Within DD-PBE0 on HSE06 geometries, substitutional nitrogen on the oxygen site neighboring a hydrogen interstitial defect in hexagonal La2O3 (charge +1, spin 1/2, on the O site with 6 La at a mean 2.73 Å, about C1 symmetry, nucleus: La with 6 O at 2.30 to 2.78 Å and 1 N at 2.78 Å, 2.78 Å from the atom with the most spin) (remark: this charge is never the stable one; the isotropic part lacks core polarization) is found to have an isotropic ¹³⁹La hyperfine coupling a of 13.0 MHz and an axial ¹³⁹La hyperfine coupling b (A∥ = a + 2b) of 19.9 MHz.